Formula, Symmetry, Functional, Result
Cu6GaO8Cl, Fm-3m, r2SCAN meta-GGA, magnitude of C_Q(Ga) 14.7 MHz; highest ν_NQR(Ga) 8.07 MHz; V_zz(Cl) 0.45 ×10²¹ V/m²; EFG asymmetry parameter η at the Cl site 0.43; magnitude of C_Q(Cl) 0.883 MHz; highest ν_NQR(Cl) 0.455 MHz
La7Zn, Fm-3m, r2SCAN meta-GGA, shear modulus 16.4 GPa; elastic modulus (E) 41.1 GPa; Poisson's coefficient ν 0.25; density 6.53 g/cm³; bulk modulus of elasticity 27.5 GPa; elastic anisotropy index Aᵁ 2.3
Y3Ru3Ge2Si, P-62m, r2SCAN meta-GGA, ρ × λ (worst axis) 206 ×10⁻¹⁶ Ω m²
LiCr5Te8, F-43m, r2SCAN + spin-orbit coupling, orbital moment of Li for a-axis magnetisation -0.002 μB